[transition-state theory on rev-vdW-DF2//r²SCAN+rVV10] amorphous HfO2 surface bearing 6.7 OH groups per nm², reaction O-[C3H9Si]* + Hf(NMe2)4 → O-Hf(NMe2)3* + [C3H9Si]NMe2 (Hf(NMe2)4 = tetrakis(dimethylamido)hafnium) at a full inhibitor layer of methoxytrimethylsilane (bound by SiMe3(OMe) + H* → SiC3H9* + CH4O; 2.5 per nm²), 1.19 nm² cell, gas at 10 Pa (remark: not checked against measurements; an unconfirmed saddle; one patch of a glass that a learned potential made; other bonds change too; with estimated vibrations): log10 of the site-normalised net rate (s⁻¹) at 150 °C, parallel reactions not considered = -22.9, log10 of the site-normalised net rate (s⁻¹) at 250 °C, parallel reactions not considered = -20.0, log10 of the site-normalised net rate (s⁻¹) at 350 °C, parallel reactions not considered = -18.1
[r²SCAN on r²SCAN+rVV10 geometries] a-Si3N4 with 4.3 NH2/nm² and 4.3 NH/nm², O atom (in O2; bonded to O, and to N of the surface) of reacted O2 (split into O (on N) and O (on Si)), coverage 0.86 per nm² (remark: one small patch, and a learned potential made the glass; the surface is metastable, as it has a lower form; other products may be lower; less sure, as electrons probably drifted into a level that the hole pulls down): net Bader charge of the core-ionized oxygen atom, core-hole charge included = -0.19 e, number of electrons gained by the adsorbate on core-hole formation from Bader analysis, which overestimates the charge transfer = 0.79
[PBEsol] ilmenite phase of TbScO3, stress-free (remark: not checked against measurements; the ilmenite-type cell's phonons weren't tested): energy relative to perovskite = 291.6 meV per formula unit
[scalar-relativistic Hartree-Fock] pair of neutral Be and B atoms in vacuum, lowest electronic state found, relative to the separate atoms (remark: not checked against measurements): potential energy of interaction with the atoms 0.25 Å apart = 387.2 eV, potential energy of interaction with the atoms 0.3 Å apart = 264.0 eV, potential energy of interaction with the atoms 0.35 Å apart = 185.6 eV, potential energy of interaction with the atoms 0.4 Å apart = 134.3 eV, potential energy of interaction with the atoms 0.45 Å apart = 100.1 eV, potential energy of interaction with the atoms 0.5 Å apart = 76.69 eV
[r²SCAN on HSE06 geometries] alpha-quartz SiO2 (P3221), As on Si's site next to a vacancy of O, charge 0, spin 1/2, about C1 symmetry: net spin magnetization summed over all As sites = 0.17 electrons, net spin magnetization summed over all O sites = 0.29 electrons, net spin magnetization summed over all Si sites = 0.54 electrons
[transition-state theory on optB88-vdW//r²SCAN+rVV10] clean (100)-oriented TiN surface, reaction [C4H7O]* + Mo(NtBu)2(NMe2)2 → NMe2* + [C4H7O]Mo(NtBu)2(NMe2)* (Mo(NtBu)2(NMe2)2 = bis(tert-butylimido)bis(dimethylamido)molybdenum) at a full inhibitor layer of butanal (bound by butanal → C4H7O* + ½ H2; 5.6 per nm²), less one molecule per cell,, 1.78 nm² cell, gas at 10 Pa (remark: not checked against measurements; a product has no bond to the surface, and might desorb; an unconfirmed saddle; other bonds change too; with estimated vibrations): log10 of the backward rate constant (s⁻¹) at 250 °C = -4.7
[ωB97M-V//ωB97X-D3(BJ)] gas-phase ion-pair formation e⁻ + TMDSO → CH3SiH(O)CH3⁻ + SiHMe2⁺ + e⁻, parent molecule: 1,1,3,3-tetramethyldisiloxane (remark: not checked against measurements): thermochemical reaction threshold ΔE(0 K) = 9.37 eV
[r²SCAN+rVV10] TiCl4/rutile SnO2(110), hydroxylated (terminal OH: 4.7 nm⁻², bridging OH: 4.7 nm⁻²), coverage 0.78 per nm², intact: shortest Ti_ads–O_surf bond distance = 2.11 Å, shortest H-bond distance r(H···Cl), surface O-H donor = 2.06 Å, largest adsorption-induced change in Ti-Cl bond length = 0.321 Å
[PBEsol on HSE06 geometries] GaN, nitrogen–nitrogen defect pair (N(i)–N(i)), charge +1, spin 1/2, about C1 symmetry, nucleus: Ga with 4 N at 1.93 to 1.95 Å, 2.85 Å from the atom with the most spin: C_Q(⁶⁹Ga) = 15.5 MHz, spin-up minus spin-down electron count in the atom's Voronoi cell = 0.015 electrons
[r²SCAN+rVV10//rev-vdW-DF2] Ru(0001) with adsorbed CH3C(O)CHCHCHCH (remark: the same calculation in rev-vdW-DF2 missed its lab check): E_f [CH4(g)/H2O(g)/H2(g) reference] = 4.66 eV
[rev-vdW-DF2//r²SCAN+rVV10] otherwise H-saturated Ge(110), reaction SiH2(g) → SiH2* (addition to dangling bonds; the Si atom bridges the two sites) at two bonded surface atoms (bare Ge and bare Ge), 1.36 nm² cell (remark: not checked against measurements; a structure isn't fully relaxed): reaction energy from separated reactants to product = -2.28 eV
[r²SCAN + a Boltzmann size-effect model] CaAg (Cmcm), averaged over orientations, single crystal with fully diffuse surfaces (remark: not checked against measurements; its bulk resistivity comes from a calculation that missed its lab check): 295 K resistivity of a square nanowire, 5 nm × 5 nm cross-section = 42.7 μΩ-cm, 295 K resistivity of a square nanowire, 10 nm × 10 nm cross-section = 27.4 μΩ-cm, 295 K resistivity of a square nanowire, 20 nm × 20 nm cross-section = 19.5 μΩ-cm, 295 K resistivity of a square nanowire, 50 nm × 50 nm cross-section = 14.7 μΩ-cm
[HSE06] dangling bond on a Ge atom back-bonded to three O atoms near the interface between nitrided GeO2 and Ge(001), 5.1 Å into the amorphous GeO2 from interface 1, total charge 0, reaction: Ge• + H2 → Ge-H + H (remark: one path at one site in one model; the end was held apart, and is no minimum; not checked against measurements): energy change of the reaction (products minus reactants) = 0.94 eV
[HSE06 on r²SCAN geometries] amorphous InGaZnO4 with a low mass density of 4.75 g cm⁻³, O atom (of a hydroxyl; neighbours Ga at 1.90 Å (which has 4 O), Zn at 2.07 Å (5 O), In at 2.52 Å (5 O); H at 0.972 Å; 0.97 Å from the defect) at interstitial H (charge -1; as a hydroxyl; nearest metals Ga at 2.5 Å, Zn at 2.5 Å, Ga at 2.9 Å, Zn at 2.9 Å and Zn at 3.2 Å) (remark: such values missed their lab check; a learned potential made the glass; metals trap two of the electrons, and in HSE06 such forms are almost never as stable as charge +1; includes a lasting rearrangement of the glass): C_Q(¹⁷O) = -6.57 MHz, EFG tensor asymmetry = 0.60
[r²SCAN+rVV10] amorphous Al2O3 with 7.2 OH per nm², reaction C6H13S* + H2 → HexSH + H* at a full inhibitor layer of hexanethiol (bound by HexSH + OH* → C6H13S* + H2O; 4.5 per nm²), 1.11 nm² cell (remark: one patch of a glass that a learned potential made; the slab has a lower form): Bader charge on the reacting Al atom in the transition state = 2.55 e, Bader charge on the reacting S atom in the transition state = -0.47 e
[r²SCAN+rVV10//rev-vdW-DF2] boron adatom on the (110) surface of tungsten (remark: the same calculation in rev-vdW-DF2 missed its lab check): formation energy referenced to gas-phase BH3 and H2 = -1.39 eV